Calculated properties

r2SCAN+rVV10 predicts that C₁₇H₁₃AgClN₃O₄S (space group P-1) has an energy separation ΔE to the next valence band of 0.10 eV.

r2SCAN+rVV10 predicts that Fr₄Ca₃Br₁₀ (space group I4/mmm) has an energy separation ΔE to the next valence band of 0.00 eV.

r2SCAN+rVV10 predicts that C₆H₄Cl₂N₂O (space group C2/c) has an energy separation ΔE to the next valence band of 0.00 eV.

r2SCAN meta-GGA predicts that Zn₈O₂(BO₃)₃(OH)₃ (space group R32) has an energy separation ΔE to the next valence band of 0.00 eV.